First-principles data

According to rev-vdW-DF2, atomic S on the Si/Ti-terminated C54-TiSi2(131) surface (Miller indices for a < b < c, sulfur at 1.4 atoms/nm², most favourable site) has a height of S above the clean surface's top atoms of 1.48 Å, a distance from S to the nearest Si of 2.17 Å, a distance from S to the nearest Ti of 2.47 Å and a Bader charge of S of -1.12 e.
According to rev-vdW-DF2, atomic S on the FM Ni(100) surface (lowest-energy site at a coverage of 1.8 S/nm²) has a height of S above the clean surface's top atoms of 1.34 Å, a distance from S to the nearest Ni of 2.19 Å, a Bader charge of S of -0.45 e and a change in the slab's magnetic moment of -1.2 μB.